First-principles data

With rev-vdW-DF2, we obtain for the band of the Mo-O stretch of O bonded to Mo and Si (mixed with the Si-O stretch of O bonded to Mo and Si; one mode per cell) at the reacting site after the step O-MoCl4* + H2O + H2O → O-MoCl3(OH)* + HCl + H2O (earlier: MoCl5 binds at O-H and loses Cl as HCl) on SiO2(101) (α-cristobalite, 4.9 single silanols/nm²) (1.6 nm² cell) (remark: the product may have lower forms) a mean length of the stretching bonds of 1.811 Å. Calculations on one H2O molecule on free-standing pristine monolayer InSe (in its well within the opening) with HSE06-D3(BJ) on r2SCAN+rVV10 geometries (remark: an electronic state is unsure) yield a calculated gap between the filled and empty levels at Γ (in a periodic sheet of 64 atoms) of 2.38 eV. With r2SCAN+rVV10, we obtain for the band of the Ge-H stretch of GeH bonded to Ge and two Si (one mode per cell) at the reacting site after the step SbH3(g) → SbH2* + H* (at the two atoms of one dimer (bare Ge and bare Ge)) on Si(001)-2×1 with adsorbed H on all spectator sites (2.4 nm² cell) (remark: the product may have lower forms) a mean length of the stretching bonds of 1.541 Å and a Cartesian force constant between the bond's two atoms (along the bond) of 15.0 eV/Å². With ωB97M-V//ωB97X-D3(BJ), we obtain for gaseous RhH(PF3)3 (name: hydridotris(trifluorophosphine)rhodium) a P 3p share of the extra electron's orbital in the relaxed anion of 29 %, a Rh 4d share of the extra electron's orbital in the relaxed anion of 26 %, a H 1s share of the extra electron's orbital in the relaxed anion of 22 %, a F 2p share of the extra electron's orbital in the relaxed anion of 6 %, a Rh 5s share of the extra electron's orbital in the relaxed anion of 5 % and a share of the extra electron's orbital in the relaxed anion that lies outside the free atoms' occupied shells of 10 %.